Simulation summary

## Er2Pt9Ga3 in Cmcm, (110) surface
r²SCAN results
specific surface energy: 1.39 J m-2

## moganite (SiO2) in C2/c, #15, (011) facet
r²SCAN results
specific surface energy: 1.68 J m-2
expt.: SiO2 (amorphous): mean surface energy = 0.26 J/m² (296 K, total surface energy (enthalpy), heat of solution)

## Cs2InBr3F2 in P4/mmm
the study of doping limits (r2SCAN+rVV10, against HSE06's band edges) results
n-type Fermi-level pinning position below the conduction band edge: 0.76 eV

## WNiB (112) surface in Pnma, #62, without spin polarization
PBEsol results
work function φ: 5.04 eV

## Re2Al in I4/mmm, #139
r²SCAN results
bulk modulus: 275 GPa

## TiSn4O10 in P-1, #2
r2SCANh results
enthalpy of formation: -2.14 eV per atom

## Ru5Rh7 in R3m
r²SCAN results
net magnetic moment μ: 0.00 μ_B/atom

## BaPtO3 in Pnma, #62
r²SCAN results
modulus of rigidity (G): 39 GPa
Young's modulus: 100 GPa

## K2NH2 in C2
r2SCAN+rVV10 results
volume: 26.3 Å³/atom

## K2Au3Si4O8 in P6/mmm, #191, element: O, hole: whole
r2SCAN, with a whole hole results
position of the first maximum in the first derivative of the full-core-hole O K-edge XAS spectrum: 535.1 eV
position of the lowest-energy peak in the oxygen K-edge X-ray absorption spectrum calculated with a full 1s core hole: 538.9 eV
full-core-hole (FCH) O 1s photoabsorption cross section at the lowest-energy peak: 1.790 Mb
O K-edge XANES main peak position with a full core hole: 538.9 eV

## ScHfCuAl3 in R-3m, #166
r²SCAN results
remark: the magnetic order is undecided
maximum on-site magnetic moment: 0.28 μB
saturation magnetization: 0.10 T
spin polarization ratio at the Fermi energy (absolute value): 18 %
magnetic energy difference ΔE = E_other − E_FM (lowest-energy other order): 1 meV per magnetic atom

## 1T-TaS2
r2SCAN+rVV10 results
mean surface energy of the equilibrium morphology: 0.37 J m-2
dominant facet family's share of the equilibrium crystal shape (ECS) area: 42 %
flatness of the equilibrium crystal shape: 2.66
elongation of the Wulff shape: 1
equilibrium morphology sphericity: 0.80
formation energy at a particle size of 5 nm: -1.119 eV per atom